1. ZrSi7C8 in R3m: SevenNet-l3i5 (machine-learned potential) elastic constant C44 13.10 GPa, Poisson's ratio (Hill average) 0.365
2. fluorite-type PtAl2: PBEsol elastic constant C44 47.03 GPa
3. wurtzite InP in P6_3mc: PET-OMat-S+D3(BJ) (machine-learned potential) elastic constant C44 26.48 GPa, Poisson's ratio (Hill average) 0.289, Vickers hardness (empirical estimate) 4.716 GPa, longitudinal speed of sound in a polycrystal 4.714 km/s, transverse speed of sound in a polycrystal 2.568 km/s, elastic Debye temperature 289.5 K; vs expt.: InP (F-43m): longitudinal speed of sound = 5.16 km/s, Debye temperature = 420 K; InP (sphalerite, F-43m): Knoop hardness = 535 kgf/mm² (H15 load); InP (zincblende, F-43m): Poisson's ratio = 0.37 (single crystal, 300 K, stress and strain within (111) plane, derived from measured elastic constants, ultrasound velocity), transverse speed of sound = 3.103 km/s (300 K, one of two shear modes)
4. Sr6PbSnO2 in P4/mmm: MACE-MPA-0+D3(BJ) (machine-learned potential) elastic constant C44 42.57 GPa, Poisson's ratio (Hill average) 0.186, longitudinal speed of sound in a polycrystal 4.270 km/s, transverse speed of sound in a polycrystal 2.651 km/s, elastic Debye temperature 291.1 K